monoclinic Ag2Cr2SnS6 [C2/m] by DFT-r2SCAN (remark: doubtful) → effective mass of electrons 0.82 mₑ
michenerite (PdBiTe), H_{i}[0], 24-atom cell by DFT-r2SCAN → maximum atomic displacement in the host lattice 0.121 Å